Computed values

With DFT-r2SCAN, we obtain for beta-AsLiSe2(010) a surface energy of 0.19 J/m2.
Calculations on Br6GdLi3(110) (C2, no. 5) with r²SCAN+rVV10 yield a surface energy of 0.22 J/m2.
With DFT-r2SCAN, we obtain for B8P8PtSi15(11-1) (C2, no. 5) a surface energy of 1.59 J/m2.
Calculations on CsO6TaW(011) (Imma, no. 74) with DFT-r2SCAN (remark: may be polar) yield a surface energy of 0.98 J/m2.